Calculated properties

SOGGA run on PdSiS₂Se (C2/m), As substitutional on Se (AsSe), 1 in 6 finished: computed energy gap between occupied and unoccupied states = 0.156 eV
AM05 run on In2Ga5As2Sb5 (Imm2), Te substituting for As, 1 in 4 finished: computed energy gap between occupied and unoccupied states = 0.000 eV
rVV10 run on MoS₂Cl₃ (P2₁/c), neutral vacancy on the Cl sublattice (VCl) (site 2 of 3), 24-atom cell finished: computed energy gap between occupied and unoccupied states = 0.473 eV
SOGGA run on SnGe₄Si₇ (P3m1), Pb substitutional on Si (PbSi) (site 1 of 7), 1 in 28 finished: computed energy gap between occupied and unoccupied states = 0.000 eV
PBE0 run on In5AlP6 (Pmm2), neutral Al-on-P antisite (site 3 of 4), 24-atom cell (remark: doubtful: the moment doesn't fit the electron count, so bands are partly filled on this k-mesh) finished: computed energy gap between occupied and unoccupied states = 0.000 eV, net μ_spin per cell = 1.5 μB, maximum spin magnetic moment on a single atom = 0.150 μB
GW (G0W0@PBEsol) run on X2-Sc2SiO5 (C2/c), neutral Si interstitial, 32-atom cell finished: computed energy gap between occupied and unoccupied states = 3.020 eV
DFT (LDA) run on In3GaAl3N7 (R3m), neutral In interstitial, 42-atom cell finished: computed energy gap between occupied and unoccupied states = 0.000 eV
DD-RSH-CAM run on MgMoN2 (P63/mmc), Fe substituting for Mo, 1 in 8 (remark: doubtful: the moment doesn't fit the electron count, so bands are partly filled on this k-mesh) finished: computed energy gap between occupied and unoccupied states = 0.000 eV, net μ_spin per cell = 2.222 μB, maximum spin magnetic moment on a single atom = 4.009 μB